DD-r²SCAN gives a Hf_Si-F_i pair in quartz (SiO2) in P3221 (lowest-energy configuration for each charge state) (remark: not checked against measurements) a relaxation volume in charge state -1 with the Fermi level at the valence band maximum of 46.1 Å^3, a V_rel (q = -1, EF = CBM) of 25.4 Å^3, a slope of defect formation energy vs. (001) biaxial tensile strain, charge state -1, Fermi level at VBM of -245 meV/%, a lowest slope of formation energy vs. tensile strain among defect orientations, uniaxial stress along [100], charge -1, Fermi level at the valence band maximum of -151 meV/% and an upper limit over orientations of the formation energy vs. tensile strain slope, uniaxial stress along [100], charge -1, Fermi energy at the valence band edge of -63 meV/%.
RPBE on rescaled r²SCAN geometries gives an extra F atom in amorphous Cu50Ta50 (in one cell, at the highest saddle of the easiest endless path, with nearby atoms Cu 2.04, Ta 2.07, Ta 2.17, Cu 2.25 Å away, without zero-point energy) (remark: not checked against measurements; for H in metallic glasses such barriers are mostly above the measured ones; a learned potential made the glass) an Ea for permeation from F2(g) per atom of -0.51 eV and a diffusion barrier of 1.66 eV.
r2SCAN gives an In atom (bonded to 6 O; 2.86 Å from the defect) at interstitial H (charge -1; as a hydroxyl; nearest metals In at 2.3 Å, In at 2.5 Å, Zn at 2.5 Å, Zn at 2.6 Å and Zn at 2.7 Å) in non-crystalline In–Ga–Zn oxide with [In]:[Ga]:[Zn] = 2:1:3 (remark: such values missed their lab check, which had only other elements; a learned potential made the glass; metals trap two of the electrons, and in HSE06 such forms are almost never as stable as charge +1) an indium-115 quadrupolar coupling C_Q of 135 MHz and an EFG asymmetry parameter η of 0.49.
r²SCAN on r²SCAN+rVV10 geometries predicts that a C atom (bonded to 3 H and Al; one of 2 alike) of intact adsorbed AlMe2Cl on amorphous Si2N2O surface with NH2, OH and NH densities of 1.7, 3.4 and 3.4 nm⁻², respectively (θ = 0.85 nm⁻²) (remark: one small patch, and a learned potential made the glass; the surface is metastable, as it has a lower form) has a ground-state Bader charge of C of -0.69 e, a final-state Bader charge of C, including the core-hole charge of -1.34 e, an adsorbate's uptake of Bader electrons in response to core ionisation (overstates the charge transfer) of 0.08 and a spread of the C 1s initial-state shifts across like atoms (highest minus lowest) of 0.25 eV.
r²SCAN+rVV10 predicts that an S atom (in a molecule with no bond to the surface; bonded to 3 O and C) of intact adsorbed MeSO3H on non-crystalline HfO2 carrying 6.7 OH per nm² of surface (θ = 0.84 nm⁻²) (remark: one small patch, and a learned potential made the glass; at best metastable, as a reacted form is lower) has a shortest S–O bond length of 1.43 Å, a largest bonded S–O distance of 1.56 Å, a d_S-C of 1.77 Å and a height h above the top non-H atom of the adsorbate-free slab of -0.1 Å.
CCSD(T)//PBE0-D3(BJ) predicts that the gas-phase reaction Si(OMe)3(O2CH) → Si(OMe)3 + O2CH (remark: not checked against measurements; a large T1 diagnostic; the program warned about an electronic state) has a BDE at 298 K of 542.5 kJ/mol.
ωB97M-V/SMD//B3LYP-D4 gives the third transition state in the aqueous cleavage of the Ge-Ge bond of Ge(GeH3)(OH)2-GeH3 (a cluster model of germanium) by water (4 further explicit waters, in pure water, associative path; at this point: H transfer) a central Ge atomic charge (IAO) of 1.35 e and an intrinsic atomic orbital (IAO) charge of the departing germanium of -0.19 e.
rev-vdW-DF2 on r²SCAN+rVV10 geometries predicts that one NO molecule in amorphous silicon oxycarbide with 9% C and no H (modelled as Si42C10O64) (at one cell's bottleneck, in a ring of 8 Si, 1 C and 7 O atoms, centred 2.29 Å from the nearest atom of the undisturbed glass, closest contact O to O 2.50 Å) (remark: not checked against measurements; the glass is a bond-switching model; the search can miss sites where the gas takes an electron or reacts; the barrier is only a lower bound for its path) has an overall permeation barrier along the optimal minimum-energy path (MEP) through the glass, referenced to the isolated gas species of 0.55 eV and a diffusion activation energy ED (maximum along the most favourable pathway through the glass, measured from the most stable site) of 0.91 eV.